- Mo₆Ag (space group Fmmm): PET-OMAD-S (machine-learned potential) polycrystalline shear modulus in the Voigt-Reuss-Hill approximation 48.32 GPa, polycrystalline Young's modulus (Hill) 135.4 GPa, ν_H 0.402, longitudinal wave velocity of the polycrystalline aggregate 5.299 km/s, S-wave velocity of the polycrystalline material 2.149 km/s, Debye temperature from elastic constants 290.6 K